Computed values

We ran HSE on Au substituting for Pt (site 2 of 2) in MgScPt4Si2 in Amm2 (1 in 12) and found that its electronic density of states near the Fermi level (within about 0.4 eV) is 0.207 states/eV per atom.